With r2SCAN+rVV10, we obtain for SiH2(NMe2)2 adsorbed on bare Rh(111) (coverage 1.01 per nm², intact) (remark: this method missed its lab check; at best metastable, as a reacted form is lower in r2SCAN+rVV10) an adsorption energy E$_{ads}$ (negative = exothermic) of -1.27 eV.